Simulation summary

orthorhombic BaCaMgP2 (space group Cmc21, no. 36) by r2SCAN and r2SCAN+rVV10 (remark: signs depend on the cell's orientation) => optical-phonon contribution to the Pockels tensor element r33 1.90 pm/V, optical-phonon contribution to the Pockels tensor element r42 -1.19 pm/V, optical-phonon contribution to the Pockels tensor element r23 -0.97 pm/V, optical-phonon contribution to the Pockels tensor element r13 -1.18 pm/V, optical-phonon contribution to the Pockels tensor element r51 -0.45 pm/V